Calculations on gaseous Ru(allyl)(CO)3⁺ (cation of: (allyl)tricarbonylruthenium) with ωB97M-V//ωB97X-D3(BJ) yield a multiplicity of the most stable spin state of 1. Calculations on the O_i defect in ZrHfO4 [Pc] (polar orthorhombic phase, Hf and Zr in alternate (001) planes, charge +1, spin 1/2, about C1 symmetry, nucleus: O with 1 O at 1.31 Å, 2 Zr at 2.15 to 2.22 Å and 1 Hf at 2.86 Å, part of the defect, 1.31 Å from the atom with the most spin) with PBEsol on HSE06 geometries (remark: this charge is never the stable one) yield a ¹⁷O hyperfine coupling (Axx + Ayy + Azz)/3 of -12.6 MHz, a ¹⁷O dipolar hyperfine coupling T (A∥ = a_iso + 2T) of -52.3 MHz, a quadrupolar coupling constant χ of oxygen-17 of -13.8 MHz and a Voronoi spin population of the atom of 0.301 electrons. Calculations on bis(ethylbenzene)molybdenum adsorbed on methylated amorphous SiO2 (a model of SiOCH), with 2.8 Si-CH3 and 1.4 OH per nm² (1.45 nm² cell) with rev-vdW-DF2//r²SCAN+rVV10 (remark: not checked against measurements; one patch of a glass that a learned potential made; the slab may have a lower form) yield an E_ads of the molecule (negative = bound) of -0.80 eV. Calculations on the aqueous reaction in which water, with the help of ethane-1,2-diamine, splits the Si–O bond of Si(CH3)(OH)2–OSiH3 (a cluster model of a low-dielectric-constant organosilicate) (microsolvated by 3 extra waters, 1 mol/L etchant, associative route) with B3LYP-D4/C-PCM (remark: this method missed its lab check) yield a ΔG(lower → upper point) at T = 25 °C using the barrier-determining pair from ωB97M-V of 58.9 kJ mol⁻¹. Calculations on the reaction cyclo[C(CH3)(Si)CHCHCHCH]* → (MeCp)* + Si* on Si-terminated PtSi(011) (axes b < a < c) with harmonic transition-state theory on RPBE//rev-vdW-DF2 yield a decadic logarithm of the forward rate coefficient in s⁻¹ at 200 °C of 7.5, a decadic logarithm of the forward rate coefficient in s⁻¹ at 300 °C of 8.8, a decadic logarithm of the forward rate coefficient in s⁻¹ at 400 °C of 9.7 and a lg(k_rev/s⁻¹) at 300 °C, site-normalised, unit coverages of 7.8. With ωB97M-V/SMD//B3LYP-D4 with 12 explicit outer waters plus a DLPNO-CCSD(T) correction found without them, we obtain for the reaction [Au(H2O)4]³⁺ + C2H8N2 ⇌ [Au(C2H8N2)(H2O)2]³⁺ + 2 H2O in aqueous solution (ligand, in any protonation state: ethylenediamine) (remark: the same calculation in ωB97M-V/SMD missed its lab check; the method's mean absolute error on like measurements is 2.3 log units; a structure keeps a stray imaginary mode) a decadic logarithm of the complexation constant at 25 °C of 36.0. With ωB97M-V/SMD//B3LYP-D4, we obtain for the aqueous cleavage of the Si-N bond of Si(OSiH3)2(OH)-NHSiH3 (a cluster model of silicon oxynitride) by HF with H3O⁺ (3 further explicit waters, etchant at 1 mol/L, its parts already together, associative path) (remark: this method missed its lab check) a ΔG of the reactant complex vs. separated reactants (25 °C) of 15.8 kJ mol⁻¹, a Gibbs free energy of the first transition state (Si-F bond formation and H transfer) relative to the separated reactants at 25 °C of 27.4 kJ mol⁻¹, a free energy ΔG of the reaction intermediate referenced to infinitely separated reactants (adduct, 25 °C) of -14.7 kJ mol⁻¹, a Gibbs free energy of TS2 (Si–N bond cleavage) relative to the separated reactants at 25 °C of 2.3 kJ mol⁻¹ and a relative Gibbs energy of the post-reaction complex (25 °C, separated reactants as zero) of -57.6 kJ mol⁻¹. Calculations on an O atom (bonded to 3 In and 1 Zn at 1.96 to 2.31 Å) in amorphous InGaZnO_x (In/Ga/Zn molar ratio 3/1/2) (defect-free, melt-quenched sample 6) with LAK on r²SCAN geometries (remark: such values missed their lab check; a learned potential made the glass) yield a ¹⁷O quadrupole coupling constant (C_Q) of 2.21 MHz. With RPBE, we obtain for a single Mo atom adsorbed on the Ru(0001) surface at 1/4 ML Cl coverage (remark: the same calculation in r2SCAN+rVV10 missed its lab check on metal adatoms; the added element's arrangement is assumed) an atomic adsorption energy with respect to the isolated atom (negative means binding) of -5.372 eV. With LAK on r²SCAN geometries, we obtain for an In atom (neighbours O at 2.05, 2.08, 2.10 and 2.24 Å; nearest metal Ga at 2.94 Å; 2.4 Å from the defect) at an O vacancy (charge +1; the missing O was bonded to 2 In and 1 Ga; nearest metals In at 1.1 Å, In at 2.4 Å, Ga at 2.9 Å, Ga at 3.3 Å and Zn at 3.7 Å) in a-InGaZnO4 (cooling rate 270 K/ps) (remark: not checked against measurements; a learned potential made the glass; the structure isn't a minimum in HSE06; the isotropic part lacks core polarization; this form is never the stable one in HSE06) a ¹¹⁵In isotropic hyperfine coupling constant of 1071 MHz, a ¹¹⁵In hyperfine coupling tensor principal component (smallest in magnitude) of 1014 MHz, an intermediate-magnitude principal value of the ¹¹⁵In hyperfine tensor of 1016 MHz and a strongest principal hyperfine coupling to the indium-115 nucleus of 1183 MHz. Calculations on one Bi atom on free-standing monolayer graphene with three missing atoms forming a trivacancy with HSE06+rVV10 on r²SCAN+rVV10 geometries (remark: not checked against measurements; leaving the opening costs more) yield a trans-sheet penetration energy barrier measured from the as-landed position of 2.61 eV. With B3LYP-D4/C-PCM, we obtain for the Si–H bond-breaking reaction of the model silicon cluster SiH(SiH3)2-H with water in the aqueous phase (associative pathway in pure water, 4 extra explicit H2O) (remark: this method missed its lab check) a ΔG(lower → upper point) at T = 25 °C using the barrier-determining pair from ωB97M-V of 138.5 kJ mol⁻¹. With DD-PBE0 on HSE06 geometries, we obtain for the Ta_Si defect in Si (charge 0, spin 1/2, about D2d symmetry, nucleus: Si with 4 Si at 2.35 to 2.36 Å, 7.71 Å from the atom with the most spin, mean of 8 alike) (remark: the isotropic part lacks core polarization) a Fermi-contact hyperfine coupling a for silicon-29 of -2.28 MHz and an A_dip(²⁹Si) (A∥ = A_iso + 2A_dip) of 0.09 MHz. Calculations on bond scission in a free RhCl(CO)3 molecule to form RhCl(CO)2 and CO with PBE0-D3(BJ)//ωB97X-D3(BJ) (remark: not checked against measurements) yield a D_0 of 1.39 eV. With ωB97M-V/SMD//B3LYP-D4, we obtain for the aqueous cleavage of the Si-O bond of Si(OH)2F-OSi(OH)3 (a cluster model of SiO2) by water (helped by NH4⁺) (microsolvated by 3 extra waters, 1 mol/L etchant, associative route) (remark: this method missed its lab check; in ωB97M-V/SMD it lies below a neighboring minimum, so is no barrier from that side) a Gibbs free energy of the fourth transition state (Si-O bond cleavage) relative to the separated reactants at 25 °C of 50.1 kJ mol⁻¹. Calculations on C on N's site in wurtzite AlN [P63mc] (charge +2, spin 1/2, about Cs symmetry, nucleus: Al with 4 N at 1.86 to 2.01 Å, 3.02 Å from the atom with the most spin, mean of 2 alike) with r²SCAN on HSE06 geometries (remark: this charge is never the stable one; the ground state is unsure; the isotropic part lacks core polarization) yield an isotropic ²⁷Al HFCC of 25.6 MHz and an axial part b of the aluminum-27 hyperfine interaction (A∥ = A_iso + 2b) of 3.15 MHz.